Simulation summary

## a-Al2O3 on a-Si3N4, Si atom (bonded to 2 O at 1.59 to 1.69 Å and 2 N at 1.66 to 1.77 Å; 1.6 Å into the amorphous Si3N4 from the interface) in a stack
r²SCAN ΔSCF on HSE06 geometries results
remark: atoms' shifts narrowly missed their lab check; one small model of the interface; the frozen core made Si's shifts 12% too large in test molecules
Si 2p core-electron binding energy shift (ΔCEBE), with the a-Si3N4 interior average set to zero: 0.71 eV

## polar-oriented Al0.25Ga0.75N with SiO2 overlayers, Si atom (bonded to 4 O at 1.60 to 1.63 Å; 6.0 Å into the amorphous SiO2 from the interface at the N face (000-1) of Al0.25Ga0.75N) in a stack
r²SCAN ΔSCF on HSE06 geometries results
remark: atoms' shifts narrowly missed their lab check; one small model of the interface; the frozen core made Si's shifts 12% too large in test molecules
Si 2p core-electron binding energy shift (ΔCEBE), with the a-SiO2 interior average set to zero: -0.04 eV

## model structure 2 for the SiO2-on-Si(001) system, Si atom (bonded to 2 O at 1.60 to 1.62 Å, 1 H at 1.65 Å and 1 Si at 2.26 Å; bonded to the added H; 0.5 Å into the amorphous SiO2 from the interface) at interstitial H (charge +1; 0.2 Å into the Si from the interface) in a stack
HSE06 ΔSCF results
remark: atoms' shifts narrowly missed their lab check; one small model of the interface; includes a wider rearrangement of the stack; atoms move off their sites; the frozen core made Si's shifts 12% too large in test molecules; includes this model's interface dipole
ΔEB(Si 2p) referenced to the mean EB inside the Si without the defect: 3.18 eV

## Si4O5N2-covered Si(001), Si atom (bonded to 1 H at 1.47 Å, 1 O at 1.62 Å and 2 N at 1.74 to 1.78 Å; 1.9 Å into the amorphous Si4O5N2 from the interface) in a stack
PBEsol ΔSCF on HSE06 geometries results
remark: atoms' shifts narrowly missed their lab check; one small model of the interface; the frozen core made Si's shifts 12% too large in test molecules; includes this model's interface dipole
Si 2p core-electron binding energy shift (ΔCEBE), with the average inside the silicon set to zero: 2.48 eV
initial-state ΔBE(Si 2p) vs. mean line in the Si interior: 0.93 eV
screening contribution to the Si 2p binding energy shift relative to the average in the interior of the Si layer: 1.55 eV